First-principles data

Crystal & Symmetry & expt. & Theory & Result \\
\hline
mercury(II) bromide iodide (HgIBr) & Pmn21, orthorhombic & - & r2SCAN+D4 & density 6.01 g/cm³; energy above competing phases 35 meV/atom \\
Hg2FeWO6 & P-1, triclinic & - & r2SCAN+U & density 6.32 g/cm³; energy above competing phases 100 meV/atom \\
Na2CrO3 & Cmcm, orthorhombic & - & r2SCAN+U & density 2.83 g/cm³ \\
BiAlO3 & Cm, monoclinic & BiAlO3 (perovskite, R3c): density = 8.201 g/cm³ (from unit-cell volume) & r2SCAN & density 7.92 g/cm³; energy above competing phases 50 meV/atom; cohesive energy 5.13 eV/atom \\
ZnHfF6 & P-31c & - & PBE & density 5.08 g/cm³; energy above competing phases 20 meV/atom; cohesive energy 5.02 eV/atom \\
MnHg2Tl2 & C2/m, monoclinic & - & r2SCAN & density 11.56 g/cm³; energy above competing phases 104 meV/atom; cohesive energy 1.58 eV/atom; states at Fermi level 0.42 per eV per atom \\
Li5Ca2Zr3N7 & R3m, rhombohedral & - & r2SCAN & density 4.28 g/cm³; energy above competing phases 24 meV/atom; cohesive energy 4.99 eV/atom \\
tin dichloride difluoride (SnCl2F2) & Cmce, orthorhombic & - & r2SCAN+rVV10 & density 3.37 g/cm³; cohesive energy 3.54 eV/atom \\
La2Pd2Pb & P4/mbm, tetragonal & - & r2SCAN & density 9.16 g/cm³; energy above competing phases -41 meV/atom; cohesive energy 4.68 eV/atom; states at Fermi level 0.52 per eV per atom \\
indium monoselenide (InSe) & Pnnm, orthorhombic & InSe (rhombohedral, R3m): density = 5.59 g/cm³ & r2SCAN & density 5.80 g/cm³; energy above competing phases 36 meV/atom; cohesive energy 3.11 eV/atom \\
Zr4FeNi & I422 & - & r2SCAN & density 7.09 g/cm³; energy above competing phases 72 meV/atom; cohesive energy 5.48 eV/atom; states at Fermi level 1.06 per eV per atom \\
K3Sm(PO4)2 & P21/m & - & r2SCAN0 & density 3.89 g/cm³; energy above competing phases -50 meV/atom \\
Na2Mn3Cl8 & R-3m & - & r2SCAN+rVV10 & density 2.70 g/cm³; energy above competing phases 0 meV/atom; cohesive energy 3.59 eV/atom \\
MnCr2O6 & P42/mnm, tetragonal & - & r2SCAN+U & density 5.00 g/cm³; states at Fermi level 0.092 per eV per atom \\
Ni4SiAs & Pmn21, orthorhombic & - & r2SCAN & density 7.99 g/cm³; cohesive energy 4.71 eV/atom; states at Fermi level 0.52 per eV per atom \\
RbY2SbS5 & P21/c, monoclinic & - & r2SCAN+rVV10 & density 3.82 g/cm³; energy above competing phases 19 meV/atom; cohesive energy 4.80 eV/atom \\